DFT-PBEsol gives molybdenum antimonide (MoSb2) [#58] ((001)-plane biaxial strain: +0.8%) (remark: doubtful) a density of states within about 0.2 eV of the Fermi level of 1.032 states/eV per atom and a mean in-plane stress, positive in tension of 1.252 GPa. DFT-r2SCAN gives α-yttrium (+1.5% uniaxial deformation along [11-20], cell otherwise fixed) a density of states within about 0.2 eV of the Fermi level of 1.877 states/eV per atom, a mean Fermi velocity of 2.793 10⁵ m/s, an energy relative to the unstrained cell of 1.667 meV/atom and a uniaxial stress, positive in tension of 1.125 GPa. DFT-r2SCAN gives K2TeBrF6 [#225] (at a pressure of 2 GPa) a density of states within about 0.2 eV of the Fermi level of 0.340 states/eV per atom. DFT-PBE gives tungsten iridium oxide (WIrO6) [#123] ((100)-plane biaxial strain: +0.5%) a density of states within about 0.2 eV of the Fermi level of 0.408 states/eV per atom, an energy relative to the unstrained cell of 0.730 meV/atom and a mean in-plane stress, positive in tension of 1.945 GPa. DFT-PBE gives strontium niobium titanium oxide (Sr2NbTiO6) [#123] a density of states within about 0.2 eV of the Fermi level of 0.201 states/eV per atom. DFT-PBE gives Fe5NiSnGe [Amm2] a density of states within about 0.2 eV of the Fermi level of 0.675 states/eV per atom, a spin polarisation near the Fermi level of -15.73 % and a largest spin moment on one atom of 2.354 μB. DFT-PBEsol predicts that LiCaZn2 [F-43m] has a density of states within about 0.2 eV of the Fermi level of 0.591 states/eV per atom and a mean Fermi velocity of 4.434 10⁵ m/s. TPSS predicts that gold indium antimonide (Au3In3Sb2) [#25] has a density of states within about 0.2 eV of the Fermi level of 0.449 states/eV per atom. DFT-PBEsol predicts that Hf2VPtSi4 [Pm] (+1% uniaxial strain along [100]) has a density of states within about 0.2 eV of the Fermi level of 0.460 states/eV per atom. DFT-PBE predicts that silver iron oxide (Ag2FeO2) [#166] has a density of states within about 0.2 eV of the Fermi level of 0.661 states/eV per atom, a spin polarisation near the Fermi level of -82.50 % and a largest spin moment on one atom of 1.278 μB. PBEsol+U gives VRuO4 [Cmmm] (-1% biaxial strain in the (001) plane) a density of states within about 0.2 eV of the Fermi level of 0.623 states/eV per atom. SCAN predicts that HfMoP2 [Imm2] has a density of states within about 0.2 eV of the Fermi level of 0.166 states/eV per atom and a mean Fermi velocity of 3.120 10⁵ m/s. DFT-PBEsol predicts that L10 NiZn (+3% uniaxial deformation along [100], cell otherwise fixed) has a density of states within about 0.2 eV of the Fermi level of 0.316 states/eV per atom, an energy relative to the unstrained cell of 7.154 meV/atom and a uniaxial stress, positive in tension of 6.764 GPa. DFT (LDA) gives sodium titanium oxide (NaTi2O3) [#164] (under uniaxial strain of -1.2% in the [11-20] direction) a density of states within about 0.2 eV of the Fermi level of 0.335 states/eV per atom. DFT-PBE predicts that GeSiCSn [Pmm2] has a density of states within about 0.2 eV of the Fermi level of 0.265 states/eV per atom and a mean Fermi velocity of 8.322 10⁵ m/s. LDA+SOC predicts that SrAl2GeO6 [#123] (at a pressure of 2 GPa) has a density of states within about 0.2 eV of the Fermi level of 0.636 states/eV per atom. DFT (LDA) gives scandium yttrium nitride (Sc4YN5) [#139] (under uniaxial strain of +0.5% in the [001] direction) a density of states within about 0.2 eV of the Fermi level of 0.030 states/eV per atom. rVV10 gives WSe3 (tungsten triselenide) [#221] a density of states within about 0.2 eV of the Fermi level of 0.764 states/eV per atom and a mean Fermi velocity of 5.534 10⁵ m/s. DFT-PBEsol gives γ′-TiCo3 a density of states within about 0.2 eV of the Fermi level of 1.312 states/eV per atom, a mean Fermi velocity of 2.312 10⁵ m/s, a spin polarisation near the Fermi level of -43.88 %, a shear modulus (Hill average) of 97.50 GPa, a Young's modulus (Hill average) of 223.4 GPa and an elastic constant C11 of 185.0 GPa. revPBE gives Ni5Ga3 [Cmmm] a density of states within about 0.2 eV of the Fermi level of 0.496 states/eV per atom. rVV10 predicts that MoPI [#187] (at a pressure of 6 GPa) has a density of states within about 0.2 eV of the Fermi level of 0.575 states/eV per atom. DFT-PBE predicts that NaInO2 (sodium indate) [#99] (remark: doubtful) has a density of states within about 0.2 eV of the Fermi level of 0.132 states/eV per atom. vdW-DF2 gives zinc zirconium hydride (ZnZrH6) [#166] (remark: doubtful) a density of states within about 0.2 eV of the Fermi level of 0.043 states/eV per atom. PBE+D3 predicts that As2OTe2 [P4/nmm] (at 6 GPa) (remark: doubtful) has a density of states within about 0.2 eV of the Fermi level of 0.135 states/eV per atom. DFT (LDA) gives the Cr-Co-Bi compound Cr3Co3Bi2 [#187] a density of states within about 0.2 eV of the Fermi level of 1.125 states/eV per atom, a spin polarisation near the Fermi level of -35.74 % and a largest spin moment on one atom of 1.028 μB. DFT-PBE predicts that tungsten chromium boride (WCrB8) [#12] ((001)-plane biaxial strain: +3.6%) has a density of states within about 0.2 eV of the Fermi level of 0.137 states/eV per atom, an energy relative to the unstrained cell of 37.70 meV/atom and a mean in-plane stress, positive in tension of 19.73 GPa. DFT-PBE gives Co4HfZrSi4 [C2/m] (+3% uniaxial strain along [100], other dimensions held) a density of states within about 0.2 eV of the Fermi level of 0.512 states/eV per atom, an energy relative to the unstrained cell of 11.96 meV/atom and a uniaxial stress, positive in tension of 9.211 GPa. revPBE gives β-cobalt monoaluminide (at a pressure of 6 GPa) a density of states within about 0.2 eV of the Fermi level of 0.421 states/eV per atom. DFT-PBE gives PbSi4Ge5 [#119] ((001)-plane biaxial strain: -2%) a density of states within about 0.2 eV of the Fermi level of 0.125 states/eV per atom, an energy relative to the unstrained cell of 7.447 meV/atom and a mean in-plane stress, positive in tension of -2.424 GPa. DFT-PBE predicts that InGaNSb [R3m] has a density of states within about 0.2 eV of the Fermi level of 0.204 states/eV per atom. rev-vdW-DF2+U gives silver praseodymium hydride (AgPrH2) [#164] (at a pressure of 1.5 GPa) a density of states within about 0.2 eV of the Fermi level of 0.128 states/eV per atom, a spin polarisation near the Fermi level of 12.50 % and a largest spin moment on one atom of 1.917 μB. DFT-r2SCAN gives a two-dimensional structure of FeSe (iron monoselenide) (uniaxially strained by +1% along a shortest lattice vector) (remark: doubtful) a density of states within about 0.2 eV of the Fermi level of 0.667 states/eV per atom.